Calculations on AgIn2S3I [Cm, No. 8] with GGA-PBEsol (remark: doubtful) yield a hole effective mass (harmonic mean over directions) of 0.355 m_0.